BiBr6KSr [P312, trigonal] / PET-OMAD-S (machine-learned potential) / lowest zone-centre optic mode frequency (negative when imaginary): 18.68 cm-1
Al5N2P3 [R3m, rhombohedral] / mTASK / electron effective mass m*: 0.27 m_e